Nb$_{5}$V$_{3}$Au$_{4}$ (space group P1)
functional: HISS
remark: doubtful: the cell and its end members may not have kept one structure
mixing energy relative to V$_{2}$Au and Nb$_{2}$Au in the C2/m structure: -3.495 meV per atom